DFT results

Task: estimate the HISS result for interstitially incorporated H close to where the SiO2 film meets the 4H-SiC(1-100) substrate (5.6 Å from interface 2 in a-SiO2, bonded to 1 O for q = +1 and to 1 O for q = -1) (remark: one site in one model; includes a wider rearrangement of the stack; its rebonding leaves an atom further out short of a bond; involves a charge that breaks a bond of the interface's own; the H stays a proton, with its electrons on the stack's own atoms; not converged with the cell's size; its depth differs with its charge; the same calculation in HSE06 missed its lab check).
Answer: effective U for charge state 0 -3.32 eV